Compound & Theory & Remark & Result \\
\hline
oxygen adatom on titanium (0001) & DFT-PBEsol & the program warned about an electronic state & shortest distance to an Ti atom at the transition state of the lowest-barrier hop 1.88 Å; height above the topmost atom of the clean surface at the saddle point of the lowest-barrier hop 1.04 Å; magnitude of the adatom's Hirshfeld magnetic moment (spin only) at the easiest hop's transition state 0.00 μB \\
a single Co adatom on bare TiN(111), ending in Ti & rev-vdW-DF2 & functionals disagree on its spin & shortest distance to an Ti atom at the transition state of the lowest-barrier hop 2.26 Å; height above the topmost atom of the clean surface at the saddle point of the lowest-barrier hop 1.72 Å; Bader charge in the transition state (TS) of the easiest hop -0.86 e; magnitude of the adatom's Hirshfeld magnetic moment (spin only) at the easiest hop's transition state 0.88 μB \\
single W adatom on a 1-ML pseudomorphic Ti overlayer on Ta(110) & DFT-PBEsol & the added element's arrangement is assumed & d(ad–Ti), shortest, most stable site 2.35 Å; height above the topmost atom of the clean surface at the most stable adsorption site 1.24 Å; Bader charge at the lowest-energy site -1.18 e; adatom spin moment magnitude (Hirshfeld) at the preferred adsorption site 0.02 μB \\